ZrPtSi (F4̄3m)
functional: PET-OMAD-S (machine-learned potential)
bulk modulus: 154 GPa

α-LiAlO₂, (112̄0) plane strained biaxially by +0.8%
functional: PBEsol
bulk modulus: 140 GPa

TiRuNiAl (P4mm)
functional: MACE-MPA-0 (machine-learned potential)
bulk modulus: 183 GPa

RuOs₃Si₄ (Im3̄m)
functional: PBEsol
bulk modulus: 307 GPa